First-principles data

monoclinic HfO2 (P2_1/c), arsenic-for-oxygen substitution (As_O), on the O site with 4 Hf neighbours at a mean 2.20 Å, net spin 1 μB at charge +4 and 0 μB at charge +3 by HISS (remark: it has rearranged away from the named sites; one charge is never the lowest (negative U); an unsure charge correction; such values missed their lab check) -> emission linewidth at 0 K for electron capture by the +4 charge state 0.50 eV